Calculated properties

BaCrF₅ [No. 19] | DFT-r2SCAN (remark: without LO-TO splitting) | highest zone-center phonon: 631 cm-1
SrNb₂O₄ [No. 57] | G0W0 with spin-orbit coupling | calculated band gap: 1.8 eV
BaTi₂Nb₂O₆ [No. 123] | DFT-r2SCAN | highest vibration at Γ, without the longitudinal shift: 622 cm⁻¹
LiNdTi₂O₆ [No. 26] | DFT-r2SCAN | shear modulus: 72 GPa | Young's modulus: 185 GPa
(101) Si₂(CN₂)N₂ surface [No. 32] | r2SCAN+rVV10 (remark: may be polar) | surface energy: 2.0 J/m2
In₂F₃ [No. 12] | DFT-HSE06 | least vertical distance from the electrons' band to the next, near its edge, in HSE06, up to 5 eV: 2.23 eV
copper metavanadate (CuV₂O₆) [No. 2] | Boltzmann equation in the hybrid HSE06 | share of the lattice thermal conductivity that is tunnelling between modes in HSE06 at 300 K: 10.2 % | mean width of the phonons, as a share of their frequency, in HSE06 at 300 K: 3.2 %
Ga₂SiTe [No. 122] | AMSET without the carriers' screening of phonons (r2SCAN's bands fitted to HSE06's, with spin-orbit coupling) | Seebeck coefficient with 10¹⁹ electrons per cm³ at 600 K by AMSET: -445 μV/K | rate at which polar phonons scatter electrons in the pure crystal at 600 K: 34.3 per ps